Calculated properties

Within r²SCAN-D4//ωB97X-D3(BJ), the gas-phase dissociation SiF3(OtBu) → SiF2(OtBu) + F (remark: not checked against measurements) is found to have a bond strength (BDE, 0 K) of 6.88 eV.
Within r²SCAN-D4//ωB97X-D3(BJ), the gas-phase dissociation AlMe2(NMe2) → AlMe(NMe2) + CH3 (remark: not checked against measurements) is found to have a bond strength (BDE, 0 K) of 3.28 eV.
Within r²SCAN-D4//ωB97X-D3(BJ), the gas-phase dissociation SiHMeCl2 → SiHCl2 + CH3 (remark: not checked against measurements) is found to have a bond strength (BDE, 0 K) of 3.63 eV.
H atom loss from gaseous (CF<sub>3</sub>)<sub>2</sub>CHOH to form (CF<sub>3</sub>)<sub>2</sub>COH (parent molecule: hexafluoroisopropanol) was studied in B2GP-PLYP-D3(BJ)//ωB97X-D3(BJ) (remark: not checked against measurements), where its bond strength (BDE, 0 K) equals 3.99 eV.
PtBr<sub>2</sub>(CO) → PtBr<sub>2</sub> + CO (gas phase) was studied in CCSD(T)//ωB97X-D3(BJ) (remark: not checked against measurements), where its bond strength (BDE, 0 K) equals 1.61 eV.
I atom loss from gaseous SiFBr<sub>2</sub>I to form SiFBr<sub>2</sub> was studied in r²SCAN-D4//ωB97X-D3(BJ) (remark: not checked against measurements), where its bond strength (BDE, 0 K) equals 2.99 eV.
Within CCSD(T)//ωB97X-D3(BJ), O atom loss from gaseous TaOBr<sub>2</sub> to form TaBr<sub>2</sub> (remark: not checked against measurements; a ground state's spin is unsure) is found to have a bond strength (BDE, 0 K) of 8.16 eV.
the gas-phase dissociation HfCp2(OMe)2 → HfCp2(OMe) + OCH3 was studied in B2GP-PLYP-D3(BJ)//ωB97X-D3(BJ) (remark: not checked against measurements), where its bond strength (BDE, 0 K) equals 4.41 eV.
the gas-phase dissociation Ir(acac)(C4H6) → Ir(C4H6) + acac (acac: acetylacetonato, ligand: butadiene) was studied in r²SCAN-D4//ωB97X-D3(BJ) (remark: not checked against measurements), where its bond strength (BDE, 0 K) equals 5.16 eV.
Within B2GP-PLYP-D3(BJ)//ωB97X-D3(BJ), the gas-phase dissociation PdCpF → PdCp + F (remark: not checked against measurements; a ground state's spin is unsure; a structure keeps a stray imaginary mode) is found to have a bond strength (BDE, 0 K) of 3.71 eV.
Within PBE0-D3(BJ)//ωB97X-D3(BJ), the gas-phase dissociation ScCl2(SMe) → ScCl2 + SMe (remark: not checked against measurements) is found to have a bond strength (BDE, 0 K) of 3.74 eV.
the gas-phase dissociation ZrF2Cl → ZrF2 + Cl was studied in ωB97M-V//ωB97X-D3(BJ) (remark: not checked against measurements; a ground state's spin is unsure), where its bond strength (BDE, 0 K) equals 5.40 eV.
the gas-phase dissociation ZnCl2(AsH3) → ZnCl(AsH3) + Cl was studied in B2GP-PLYP-D3(BJ)//ωB97X-D3(BJ) (remark: not checked against measurements), where its bond strength (BDE, 0 K) equals 4.46 eV.
the gas-phase dissociation FeH → Fe + H was studied in CCSD(T)//ωB97X-D3(BJ) (remark: not checked against measurements; spin-contaminated), where its bond strength (BDE, 0 K) equals 1.77 eV.
Within ωB97M-V//ωB97X-D3(BJ), the gas-phase dissociation CHF=CF → CHF + CF (parent molecule: 1,2-difluorovinyl radical) (remark: not checked against measurements) is found to have a bond strength (BDE, 0 K) of 4.35 eV.
Within r²SCAN-D4//ωB97X-D3(BJ), the gas-phase dissociation W(C6H6)(CO)3 → W(C6H6)(CO)2 + CO (remark: not checked against measurements) is found to have a bond strength (BDE, 0 K) of 2.89 eV.